Simulation summary

With r2SCAN+rVV10, we obtain for 1T-LiTiSe2 (P-3m1) an energy of formation of -1.43 eV per atom.
Calculations on Rb2ZrSi3O9 (P63/m, hexagonal) with r²SCAN yield an energy of formation of -3.07 eV per atom.
With r²SCAN, we obtain for Heusler YAg2In an energy of formation of -0.41 eV per atom.
With HSE06, we obtain for terbium tantalate (P2/c, monoclinic) an energy of formation of -3.39 eV per atom.
With PBEsol, we obtain for Hf4N3 (R-3m) an energy of formation of -1.67 eV per atom.
Calculations on MgGe(BO3)2 (R-3) with HSE06 yield an energy of formation of -2.36 eV per atom.
With r²SCAN, we obtain for HfCuSiAs (P4/nmm) an energy of formation of -0.59 eV per atom.
Calculations on BaSn3O4 (P-62c, hexagonal) with r2SCAN+rVV10 yield an energy of formation of -1.92 eV per atom.
With r²SCAN, we obtain for LiPdTl4 (I4/mcm, tetragonal) an energy of formation of -0.18 eV per atom.
Calculations on ZnAlSbTe (Pmn21, orthorhombic) with r²SCAN yield an energy of formation of -0.41 eV per atom.
With r2SCAN+rVV10, we obtain for Bi2MgSnO6 (R3) an energy of formation of -1.86 eV per atom.
Calculations on ZnAlAsS (Pmn21, orthorhombic) with r2SCANh yield an energy of formation of -0.84 eV per atom.
With r2SCAN+rVV10, we obtain for RaTe3O8 (P42/m, tetragonal) an energy of formation of -1.56 eV per atom.
With r2SCAN+rVV10, we obtain for Ti4GaC2 (Cmcm, orthorhombic) an energy of formation of -0.82 eV per atom.
With r²SCAN, we obtain for LiSrBi (Pnma, orthorhombic) an energy of formation of -1.01 eV per atom.
With r2SCAN+rVV10, we obtain for KSn(SO4)F (P-1, triclinic) an energy of formation of -1.96 eV per atom.